Calculated properties

Compound, Space group, Method, Mean interatomic distance between niobium and its 3 nearest neighbouring atoms [Å], Mean interatomic distance between tantalum and its 3 nearest neighbouring atoms [Å]
TaNbCSe2, Cm, r²SCAN+D3(BJ), 2.249, 2.228
MoTaNbAlC3, "Pm, No. 6", r2SCAN, 2.188, 2.186